DFT results

Compound  Space group  System  Theory  Remark  Result
tantalum manganese silicide (TaMn2Si)  Fm-3m  -  OFR2  -  DOS within ~0.2 eV of EF 0.724 states/eV per atom; mean Fermi speed 2.420 10⁵ m/s; spin polarisation near the Fermi level -84.74 %; maximum site-projected spin moment 0.595 Bohr magnetons
W5Cr intermetallic  C2/m  (110) surface plane, slab thickness = 8.9 Å  LDA  -  DOS within ~0.2 eV of EF 0.863 states/eV per atom
titanium vanadium molybdenum nitride (TiVMo2N4)  P3m1  (11-20) surface plane, slab thickness = 5.6 Å  AM05  -  DOS within ~0.2 eV of EF 0.681 states/eV per atom
hafnium zirconium niobium nitride (HfZr3NbN5)  I4mm  (110) surface plane, slab thickness = 6.8 Å  optPBE-vdW  doubtful: the cells may differ in a second way, such as a distortion that only some of them made, so their differences needn't come from the stated change  DOS within ~0.2 eV of EF 0.391 states/eV per atom